First-principles data

1. K₂CaZr(C₂O₄)₄·8H₂O (space group I-4, no. 82): r2SCAN with spin–orbit coupling r2SCAN band gap with spin-orbit coupling 3.60 eV
2. TlLuS₂ (space group R-3m, no. 166): r2SCAN with spin–orbit coupling r2SCAN band gap with spin-orbit coupling 1.28 eV
3. MgCdZn2Te4 (space group I-42m): r2SCAN with spin–orbit coupling r2SCAN band gap with spin-orbit coupling 1.59 eV
4. C₆H₉Cl₃N₂O₅Sn (space group P-1, no. 2): r2SCAN with spin–orbit coupling r2SCAN band gap with spin-orbit coupling 3.29 eV
5. Zr₄O₅N₂ (space group I4cm, no. 108): r2SCAN with spin–orbit coupling r2SCAN band gap with spin-orbit coupling 2.76 eV
6. Na4CuAgP2 (space group C2/m): r2SCAN with spin–orbit coupling r2SCAN band gap with spin-orbit coupling 0.95 eV
7. Rb₅SbS₄Br₂ (space group Amm2, no. 38): r2SCAN with spin–orbit coupling r2SCAN band gap with spin-orbit coupling 2.79 eV
8. Ag₂AlAsSe₄ (space group I-4, no. 82): r2SCAN with spin–orbit coupling r2SCAN band gap with spin-orbit coupling 1.07 eV